Formula & System & Theory & Result \\
\hline
theta-Al$_{2}$O$_{3}$ & substitutional gallium on the aluminum site complexed with substitutional silicon on the aluminum site & DFT-HSE06 & spin magnetic moment in the +1 charge state 0 μ_B; spin magnetic moment in the -1 charge state 0 μ_B \\
monoclinic HfO$_{2}$ & substitutional sulfur on the oxygen site complexed with a native oxygen interstitial & DFT-HSE06 & spin magnetic moment in the -2 charge state 0 μ_B \\